Calculated properties

When AgTe<sub>5</sub> (Cmcm, No. 63) is calculated with r2SCAN+rVV10, the unscreened plasma energy of the conduction electrons is 5.51 eV, the lowest principal unscreened plasma frequency is 4.69 eV, the lowest plasmon excitation energy is 16.92 eV, the −Re(ε)/Im(ε) at a wavelength of 633 nm is 1.4, the solar energy absorption of an opaque layer is 18 % and the visible transmittance T<sub>vis</sub> at a film thickness of 10 nm is 23 %.

When MgNb4Ru5 (P4/mmm) is calculated with DFT (r2SCAN), the unscreened plasma energy of the conduction electrons is 3.74 eV, the lowest principal unscreened plasma frequency is 1.66 eV, the lowest plasmon excitation energy is 12.19 eV, the solar energy absorption of an opaque layer is 41 %, the visible transmittance T<sub>vis</sub> at a film thickness of 10 nm is 12 % and the spectral width of the hyperbolic regime is 0.00 eV.

We ran DFT (r2SCAN) on Zn<sub>2</sub>YGe (P4/mmm, No. 123) and found that its unscreened plasma energy of the conduction electrons is 6.12 eV, its lowest principal unscreened plasma frequency is 5.80 eV, its lowest plasmon excitation energy is 14.71 eV, its −Re(ε)/Im(ε) at a wavelength of 633 nm is 0.46, its solar energy absorption of an opaque layer is 33 % and its visible transmittance T<sub>vis</sub> at a film thickness of 10 nm is 16 %.

We ran DFT (r2SCAN) on GaNbSb (P4/nmm, No. 129) and found that its unscreened plasma energy of the conduction electrons is 3.80 eV, its lowest principal unscreened plasma frequency is 2.14 eV, its lowest plasmon excitation energy is 17.55 eV, its solar energy absorption of an opaque layer is 52 %, its visible transmittance T<sub>vis</sub> at a film thickness of 10 nm is 31 % and its spectral width of the hyperbolic regime is 0.00 eV.

When Al<sub>2</sub>Ni<sub>2</sub>Y (I4/mmm, No. 139) is calculated with DFT (r2SCAN), the unscreened plasma energy of the conduction electrons is 5.92 eV, the lowest principal unscreened plasma frequency is 4.60 eV, the lowest plasmon excitation energy is 15.11 eV, the −Re(ε)/Im(ε) at a wavelength of 633 nm is 0.56, the solar energy absorption of an opaque layer is 33 % and the visible transmittance T<sub>vis</sub> at a film thickness of 10 nm is 33 %.

We ran DFT (r2SCAN) on In<sub>2</sub>AgBaGe (I4mm, No. 107) and found that its unscreened plasma energy of the conduction electrons is 3.71 eV, its lowest principal unscreened plasma frequency is 1.66 eV, its lowest plasmon excitation energy is 11.02 eV, its solar energy absorption of an opaque layer is 43 %, its visible transmittance T<sub>vis</sub> at a film thickness of 10 nm is 17 % and its spectral width of the hyperbolic regime is 0.46 eV.

When Al<sub>2</sub>Pd<sub>8</sub>Si (C2/m, No. 12) is calculated with DFT (r2SCAN), the unscreened plasma energy of the conduction electrons is 4.19 eV, the lowest principal unscreened plasma frequency is 3.78 eV, the lowest plasmon excitation energy is 16.31 eV, the −Re(ε)/Im(ε) at a wavelength of 633 nm is 0.25, the solar energy absorption of an opaque layer is 38 % and the visible transmittance T<sub>vis</sub> at a film thickness of 10 nm is 26 %.

We ran r2SCAN+rVV10 on Bi<sub>2</sub>PtPdBa (P2<sub>1</sub>/m, No. 11) and found that its unscreened plasma energy of the conduction electrons is 3.89 eV, its lowest principal unscreened plasma frequency is 2.29 eV, its lowest plasmon excitation energy is 11.09 eV, its −Re(ε)/Im(ε) at a wavelength of 633 nm is 0.12, its solar energy absorption of an opaque layer is 44 % and its visible transmittance T<sub>vis</sub> at a film thickness of 10 nm is 42 %.

When PdAu8In2 (C2/m) is calculated with DFT (r2SCAN), the unscreened plasma energy of the conduction electrons is 7.11 eV, the lowest principal unscreened plasma frequency is 6.42 eV, the −Re(ε)/Im(ε) at a wavelength of 633 nm is 1.0, the solar energy absorption of an opaque layer is 24 %, the visible transmittance T<sub>vis</sub> at a film thickness of 10 nm is 33 % and the spectral width of the hyperbolic regime is 0.00 eV.

We ran DFT (r2SCAN) on AlIrCoV (F-43m, No. 216) and found that its unscreened plasma energy of the conduction electrons is 1.67 eV, its lowest plasmon excitation energy is 20.11 eV, its solar energy absorption of an opaque layer is 48 %, its visible transmittance T<sub>vis</sub> at a film thickness of 10 nm is 14 % and its average imaginary part of the interband relative permittivity (800–2500 nm) is 23.

We ran DFT (r2SCAN) on Au<sub>4</sub>Ag<sub>2</sub>Ba<sub>3</sub> (C2/m, No. 12) and found that its unscreened plasma energy of the conduction electrons is 3.73 eV, its lowest principal unscreened plasma frequency is 2.91 eV, its lowest plasmon excitation energy is 7.27 eV, its −Re(ε)/Im(ε) at a wavelength of 633 nm is 0.27, its solar energy absorption of an opaque layer is 50 % and its visible transmittance T<sub>vis</sub> at a film thickness of 10 nm is 40 %.

When Ni<sub>2</sub>NbS<sub>3</sub> (P2<sub>1</sub>/m, No. 11) is calculated with r2SCAN+rVV10, the unscreened plasma energy of the conduction electrons is 1.89 eV, the lowest principal unscreened plasma frequency is 0.91 eV, the lowest plasmon excitation energy is 4.77 eV, the optical transparency window width ΔE above the plasmon is 0.00 eV, the solar energy absorption of an opaque layer is 61 % and the visible transmittance T<sub>vis</sub> at a film thickness of 10 nm is 34 %.

When Mg2Rh4AlGe (P4/mmm) is calculated with DFT (r2SCAN), the unscreened plasma energy of the conduction electrons is 4.68 eV, the lowest principal unscreened plasma frequency is 4.47 eV, the lowest plasmon excitation energy is 18.87 eV, the solar energy absorption of an opaque layer is 45 %, the visible transmittance T<sub>vis</sub> at a film thickness of 10 nm is 26 % and the spectral width of the hyperbolic regime is 0.00 eV.

When Cu<sub>2</sub>Fr<sub>3</sub>Br<sub>7</sub> (I4/mmm, No. 139) is calculated with r2SCAN+rVV10, the unscreened plasma energy of the conduction electrons is 2.02 eV, the lowest principal unscreened plasma frequency is 0.18 eV, the lowest plasmon excitation energy is 1.34 eV, the optical transparency window width ΔE above the plasmon is 0.00 eV, the solar energy absorption of an opaque layer is 76 % and the visible transmittance T<sub>vis</sub> at a film thickness of 10 nm is 97 %.

We ran DFT (r2SCAN) on RhFe<sub>3</sub>Zr<sub>2</sub> (P6<sub>3</sub>/mmc, No. 194) and found that its unscreened plasma energy of the conduction electrons is 2.61 eV, its lowest principal unscreened plasma frequency is 2.49 eV, its lowest plasmon excitation energy is 16.18 eV, its −Re(ε)/Im(ε) at a wavelength of 633 nm is 0.06, its solar energy absorption of an opaque layer is 36 % and its visible transmittance T<sub>vis</sub> at a film thickness of 10 nm is 16 %.

When AuMn<sub>2</sub>Ti<sub>3</sub> (P4/mmm, No. 123) is calculated with DFT (r2SCAN), the unscreened plasma energy of the conduction electrons is 3.94 eV, the lowest principal unscreened plasma frequency is 1.80 eV, the lowest plasmon excitation energy is 13.98 eV, the −Re(ε)/Im(ε) at a wavelength of 633 nm is 0.15, the solar energy absorption of an opaque layer is 41 % and the visible transmittance T<sub>vis</sub> at a film thickness of 10 nm is 32 %.